First-principles data

revM06 predicts that CuInSe₂SnTe₂ (P1) (remark: doubtful: it includes the strain energy of another functional's geometry) has a ΔE_mix vs. I4̄ CuInSnTe₄ and I4̄ CuInSnSe₄ of 9.712 meV per atom.

PBEsol gives CuInSeSnTe₃ (P1) a ΔE_mix vs. I4̄ CuInSnTe₄ and I4̄ CuInSnSe₄ of 6.029 meV per atom.